First-principles data

According to transition-state theory on r2SCAN+rVV10, the reaction Co(CO)3(NO) → O* + C3CoNO3* at a full inhibitor layer of aniline (bound by aniline → C6H6N* + ½ H2; 4.5 per nm²) on bare TiN(100) (1.78 nm² cell, gas at 10 Pa) (remark: not checked against measurements; with estimated vibrations) has a log10(r_net / s⁻¹) per site at 150 °C, competing reactions neglected of -22.3, a log10(r_net / s⁻¹) per site at 250 °C, competing reactions neglected of -18.5 and a log10(r_net / s⁻¹) per site at 350 °C, competing reactions neglected of -15.8.